First-principles data

SiH3CH3 adsorbed on Si-terminated tetragonal MoSi2(112) precovered with 6.5 Br per nm², 1.24 nm² cell; rev-vdW-DF2 (remark: the surface itself rearranges; the layer has a lower arrangement that the search missed); C-H bond length of the adsorbed species: 1.10 Å; C-Si bond length of the adsorbed species: 1.88 Å; d$_{max}$(Si-H) within the adsorbate: 1.50 Å